Simulation summary

sapphire (Al₂O₃), complex formed by a gallium-for-aluminum substitution and a carbon-for-aluminum substitution, C1-symmetric defect with net charge +3 by r2SCAN meta-GGA → interatomic distance d_C–O from the defect C, averaged over 3 adjacent O atoms 1.297 Å, net integrated spin magnetization 2 μ_B